wurtzite GaN [P6<sub>3</sub>mc, No. 186], O–F complex (O<sub>N</sub>–F<sub>i</sub>), charge +1, spin 1/2, about C1 symmetry, nucleus: Ga with 4 N at 1.95 to 1.96 Å, 2.7 Å from the atom with the most spin
functional: HSE
remark: this charge is never the stable one; the isotropic part lacks core polarization
principal ⁶⁹Ga hyperfine value (smallest in size): -24.0 MHz
principal ⁶⁹Ga hyperfine value (middle in size): -25.6 MHz
principal ⁶⁹Ga hyperfine value (largest in size): -26.5 MHz